Compound; Symmetry; Functional; Mean atoms-in-molecules (AIM) charge on Cd [e]; Mean atoms-in-molecules (AIM) charge on Ti [e]; Mean atoms-in-molecules (AIM) charge on Te [e]; Mean atoms-in-molecules (AIM) charge on O [e]
CdTiTeO6; P-31c; DFT (r2SCAN); 1.45; 2.36; 3.44; -1.21